Computed values

film of Fm-3m NbC (100) on C2/c LuNbO4 (110)
functional: r2SCAN+rVV10 with HSE06 band edges
remark: this method failed a lab check: a barrier's change between two metals on one substrate
E_c − E_F at the interface: 1.35 eV
E_F − E_v at the interface: 3.85 eV

film of Pm-3m RuAl (111) on P-3m1 SnS2 (0001)
functional: r2SCAN+rVV10 with HSE06 band edges
remark: this method failed a lab check: a barrier's change between two metals on one substrate
E_c − E_F at the interface: 0.140 eV
E_F − E_v at the interface: 2.14 eV

film of P21/c MoO2 (010) on R-3m LiRhO2 (10-14)
functional: r2SCAN+rVV10 with HSE06 band edges
remark: this method failed a lab check: a barrier's change between two metals on one substrate
E_c − E_F at the interface: 2.24 eV
E_F − E_v at the interface: 1.14 eV

P4/mmm NbIr(100) on P63/mmc MoTe2(0001)
functional: r2SCAN+rVV10 with HSE06 band edges
remark: this method failed a lab check: a barrier's change between two metals on one substrate
E_c − E_F at the interface: 0.333 eV
E_F − E_v at the interface: 0.876 eV